| Formula | Symmetry | Case | Method | Calculated band gap [eV] |
|---|---|---|---|---|
| YCu<sub>2</sub>As<sub>2</sub> | P-3m1, trigonal | no spin | r2SCAN+rVV10 | 0.0 |